| Formula | Symmetry | Case | Functional | Work function Φ [eV] |
|---|---|---|---|---|
| ordered W0.75Mo0.25 | Fm-3m | (110) surface plane, W3Mo termination above W3Mo | r2SCAN | 4.79 |
| mawsonite SnFe2Cu6S8 | - | (100) surface plane, CuSnS2 termination above Cu2S2 | r2SCAN | 5.40 |